r2SCAN+rVV10 gives an adsorbed W monomer on compressively strained Al(111) (1.5%, biaxial) (remark: the adatom is metastable, as it's lower once it enters or rearranges the surface) an energy change on exchange with a surface atom of -3.635 eV.

r2SCAN+rVV10 predicts that a Ti adatom on Au(111) (remark: the adatom is metastable, as it's lower once it enters or rearranges the surface) has an energy change on exchange with a surface atom of -1.451 eV.